compound, system, functional, remark, result
Al(N(CH₃)₂) on the Al/Ru-terminated RuAl(110) surface, -, optB88-vdW//rev-vdW-DF2, the same calculation in rev-vdW-DF2 missed its lab check, "formation energy ΔEf with respect to solid aluminum and gaseous CH₄, NH₃ and H₂ -0.12 eV"
AlCl2 adsorbed on Al/Cu-terminated θ-CuAl2(101), -, optB88-vdW//rev-vdW-DF2, the same calculation in rev-vdW-DF2 missed its lab check, formation energy w.r.t. Al(s) + HCl(g) + H₂(g) -3.22 eV
Ti_Ga near the a-HfO₂/a-InGa₃Zn₂O₈ interface, "0.5 Å into the amorphous InGa3Zn2O8 from interface 2, at a site bonded to 4 O, Fermi level at the VBM of amorphous InGa3Zn2O8, against hcp Ti and α-Ga", HISS, one site in one model; includes a wider rearrangement of the stack; not converged with the cell's size; a hybrid's energy for a metal is a doubtful reference; not checked against measurements, E^f (q = +1) -6.72 eV; E^f (q = 0) -2.79 eV
carbon on the silicon site near the interface of SiO₂ with the polar faces of 4H-SiC (model 3), "5.1 Å into the amorphous SiO2 from interface 1, the Si face, (0001), of 4H-SiC against SiO2, at a site bonded to 4 O, Fermi level at the VBM of 4H-SiC, against graphite and Si", HSE06, one site in one model; includes a wider rearrangement of the stack; its depth differs with its charge; not checked against measurements, E^f (q = -2) 14.65 eV
CH₂CH on Al/Cu-terminated η2-CuAl(001) (axis setting b < c < a), -, rev-vdW-DF2, this method missed its lab check, formation energy relative to CH₄(g) and H₂(g) 2.01 eV
"O_i defect in amorphous In-Zn oxide, cation ratio In:Zn = 1:3", "at a site where it rests at charge 0 as a peroxide ion, with O bonded to Zn at 2.01 Å, Zn at 2.09 Å, In at 2.21 Å, and O bonded to Zn at 1.97 Å, In at 2.15 Å, Fermi level at the conduction band minimum, against ½O2", HISS, "a learned potential made the glass; not checked against measurements, and a related check on crystals missed; one site in one model", defect formation energy E^f[X^q] for q = 0 0.55 eV; defect formation energy E^f[X^q] for q = -2 -1.03 eV
Zn_Al near the a-Al₂O₃/a-In₃GaZn₂O₈ interface, "1.2 Å into the amorphous Al2O3 from interface 2, at a site bonded to 4 O, Fermi level at the VBM of amorphous In3GaZn2O8, against hcp Zn and fcc Al", HISS, one site in one model; a hybrid's energy for a metal is a doubtful reference; not checked against measurements, E^f (q = +1) 4.69 eV; E^f (q = 0) 6.16 eV; E^f (q = -1) 7.27 eV
V_Ga near the SiO₂/GaN(11̄00) interface, "3.4 Å into the GaN from interface 2, at a site bonded to 4 N, Fermi level at the VBM of GaN, against α-Ga", r²SCAN, one site in one model; a broken-symmetry spin state; not checked against measurements, E^f (q = +1) 7.37 eV